Simulation summary

Crystal	System	Functional	Remark	Result
reaction Ru(CH2CHCHCH2)(PhEt)(g) + 2 N2H4(g) → Ru(s) + PhEt(g) + 4 HCN(g) + 5 H2(g)	PhEt: ethylbenzene	CCSD(T) with measured sublimation enthalpies	-	reaction enthalpy at 298 K 1.71 eV
gas-phase reaction InMe2(OtBu) → InMe2(OH) + Me2C=CH2	-	transition-state theory on r2SCAN-D4//PBE0-D3(BJ)	not checked against measurements	log10 of the high-pressure-limit unimolecular rate constant k∞ in s⁻¹ at 200 °C -12.0; log10 of the high-pressure-limit unimolecular rate constant k∞ in s⁻¹ at 300 °C -7.5; log10 of the high-pressure-limit unimolecular rate constant k∞ in s⁻¹ at 400 °C -4.3
SiMe3(OH) adsorbed on bare Cu(111)	coverage 1.14 per nm², intact	r2SCAN+rVV10	-	adsorbate net charge from Bader analysis -0.02 e; adsorbate-induced work-function shift, Δφ -1.10 eV
beta-Si₃N₄	hydrogen at an interstitial site complexed with germanium on the silicon site (Hᵢ–Ge_Si), charge +1, atom: Si with 4 N at 1.70 to 1.81 Å, 2.2 Å from the defect	HSE06 ΔSCF on r2SCAN geometries	such values missed their lab check; the frozen core may make Si's shifts 10 to 20% too large	Si 2p core-level shift relative to the perfect crystal 0.90 eV
the aqueous cleavage of the Ti-N bond of Ti(OH)3-NHTi(OH)3 (a cluster model of the oxidised surface of a nitride of Ti) by HBr	3 further explicit waters, etchant at 1 mol/L, its parts already together, a path on which the metal first binds the new group	r2SCAN-D4/SMD//B3LYP-D4	this method missed its lab check; the vibrations don't confirm a saddle; includes the metal's uptake of water; the metal may hold too few waters; forms with a further bridge, which can be much lower, were left out	free energy of the Ti–Br bond-forming transition state TS1 relative to the isolated reactants at 25 °C -33.3 kJ mol⁻¹
glassy SiO₂	one Kr atom, site of lowest insertion energy in one supercell, nearest atom of the unperturbed glass 3.26 Å from its center, tightest contact Kr–O 3.30 Å, thermal motion neglected	r2SCAN+rVV10	a learned potential made the glass	q_Bader(Kr) 0.02 e; maximum atomic displacement of the glass 0.07 Å; glass strain energy 0.00 eV
Al(N(CH₃)₂)2/IrAl(110) (Al/Ir-terminated)	-	rev-vdW-DF2	-	q_ads (Bader) 0.44 e; ΔΦ upon adsorption (1 adsorbate per 1.02 nm²) -1.29 eV; top harmonic vibrational frequency of the adsorbed species 2986 1/cm
amorphous InGaZnO4 of low density (5.53 g/cm³)	O atom (bonded to 2 Ga and 1 Zn; 3.68 Å from the defect) at an O vacancy holding two H (charge +2; as one H on metal and a hydroxyl; the missing O was bonded to 2 In and 1 Zn; nearest metals In at 2.1 Å, In at 2.1 Å, Zn at 2.6 Å, Zn at 3.6 Å and Zn at 3.6 Å)	r²SCAN	such values missed their lab check; a learned potential made the glass	¹⁷O quadrupolar coupling constant C_Q 4.82 MHz; EFG tensor asymmetry 0.76
TiBr₄* → TiBr₃* + Br* on N/Ti-terminated TiN(100)	-	r2SCAN+rVV10//rev-vdW-DF2	this method puts whole depositions too far uphill	reaction energy at infinite separation of the adsorbed species 0.65 eV
SrTiO₃ crystallized in a perovskite lattice	space group R3c, zero stress, pseudocubic axes with a ≤ b ≤ c	GGA-PBEsol	the same calculation in PBEsol on the r2SCAN+rVV10 structure missed its lab check; its symmetry isn't settled	optical relative permittivity parallel to a 6.17; ion-clamped dielectric constant along b 6.17; ε^∞_cc 6.15
zinc-doped HfO₂, antipolar orthorhombic phase (Pbca), 9.38% of cation sites doped, 4.69% of oxygen sites vacant as compensation	σ = 0, single SQS configuration, Hf₂₉Zn₃O₆₁	LDA	not checked against measurements	calculated energy band gap (counting any defect levels) 3.41 eV
gas-phase bond fission of IrOCl₂ yielding IrCl₂ + O	-	CCSD(T)//ωB97X-D3(BJ)	not checked against measurements; some of this molecule's thresholds have a large triples correction	dissociation energy at 0 K 4.30 eV